First-principles data

According to r²SCAN, BaSrTh2Sc4Pt2Ge2N2 (Pmma, No. 51) has a density of 7.62 g/cc, a formation energy with respect to competing phases of 104 meV atom⁻¹, a cohesive energy (E_coh) of 5.54 eV per atom and a DOS(EF) of 0.57 per eV per atom.
According to r²SCAN, NbMoS3 (P6_322, No. 182) has a density of 5.44 g/cc, a formation energy with respect to competing phases of 55 meV atom⁻¹ and a cohesive energy (E_coh) of 5.24 eV per atom.
At the r²SCAN+rVV10 level, MgRhSb (F-43m, No. 216) shows a density of 7.00 g/cc, a formation energy with respect to competing phases of 41 meV atom⁻¹, a cohesive energy (E_coh) of 4.03 eV per atom and a DOS(EF) of 0.55 per eV per atom.
According to r²SCAN, TaW2Co2NiB3 (P2_1/c, No. 14) has a density of 13.54 g/cc, a formation energy with respect to competing phases of 11 meV atom⁻¹, a cohesive energy (E_coh) of 6.74 eV per atom and a DOS(EF) of 0.25 per eV per atom.